Simulation summary

Crystal; Symmetry; Functional; Bulk modulus [GPa]
monoclinic CoCd7Hg24Se32; Cm; r2SCAN+rVV10; 53
tetragonal CoSc2; I4/mcm; r2SCAN meta-GGA; 75
triclinic FeLu8Ge3O20; P1; r2SCAN meta-GGA; 96
monoclinic GeI4 (germanium tetraiodide); P2_1/c; r2SCAN+rVV10; 8
hexagonal In3Sc10Te3; P-62m; DFT (PBEsol); 75
orthorhombic CuTbPbSe3; Pnma; r2SCAN+rVV10; 56
orthorhombic Al15Rh7Ti8; Imm2; r2SCAN meta-GGA; 159
monoclinic PtUSi; C2/m; r2SCAN meta-GGA; 127
cubic Zn2NiTi; Fm-3m; r2SCAN meta-GGA; 147
CsCl-type AgSc; -; r2SCAN meta-GGA; 89
monoclinic SiTeS; P2_1/c; r2SCAN+rVV10; 14
orthorhombic SnHgSe; Cmme; r2SCAN+rVV10; 33
orthorhombic Ga2BaSe2S2; Cccm; r2SCAN+rVV10; 34
orthorhombic Mn2Co2MgO8; Imm2; r2SCAN+U; 160
tetragonal AlPt6Ta; P4/mmm; r2SCAN meta-GGA; 261
D023 MnPd3; I4/mmm; r2SCAN meta-GGA; 162
cubic PtBiTe; P2_13; r2SCAN meta-GGA; 95
Ba2InO3F; P4/nmm; r2SCAN meta-GGA; 91
V12O29; C2/m; r2SCAN+U; 81
orthorhombic In3AgNa2; Pmm2; r2SCAN+rVV10; 38
monoclinic PtTa2Se7; C2/m; r2SCAN+rVV10; 40
trigonal Mn8VHf3; P3m1; r2SCAN meta-GGA; 88
tetragonal Fe4MnSiB2; I4/mcm; r2SCAN meta-GGA; 205
orthorhombic Sc3Sb2S; Immm; r2SCAN meta-GGA; 78
monoclinic SnNi7B16O32; C2; r2SCAN+U; 186
Sc2CoCuSn2; P3m1; DFT-LDA; 112
trigonal Mo4W2Nb3; P-3m1; r2SCAN meta-GGA; 251
tetragonal Ac5BaTe8; I-4; r2SCAN+rVV10; 50
orthorhombic ZrHfSb; Pnma; r2SCAN meta-GGA; 121
trigonal Rh8InK7Rb16Cl48; P-3m1; r2SCAN meta-GGA; 10
tetragonal Cu3GeSe4; I-42m; r2SCAN+rVV10; 76
orthorhombic Al4BaO7; Pnma; r2SCAN meta-GGA; 39